DFT results

formula, symmetry, system, functional, remark, theoretical band gap Eg [eV]
hexagonal ZrO, -, [0001]–[1-100] shear strain: +3.6%, HSE, -, 0.00
AgCr2BiBr8, No. 97, -, r²SCAN, not the ground state, 1.26
Rh3Al5, No. 99, -, HISS, -, 0.00
SnCdSeTe, No. 31, -, HSE, -, 0.00
Pb4CdHgS4Se2, No. 1, -, HSE, -, 1.26
HfCuZn4, No. 191, lattice fixed to that of HfPdZn4, LDA, -, 0.00
PbTa2O6, P4/mmm, +2.25% uniaxial strain along [001], r2SCAN0, -, 4.15
Al2PAs, No. 156, at p = 0.5 GPa, HSE, -, 2.43
FePtRhGe, No. 216, -, LDA, -, 0.00
AlAsO4, No. 82, -, r²SCAN, -, 5.27
MgSbSe2I, C2/m, +1.6% uniaxial strain along [100], HISS, -, 2.22
WSbO4, Pnc2, on the lattice of WBiO4, HSE, -, 0.00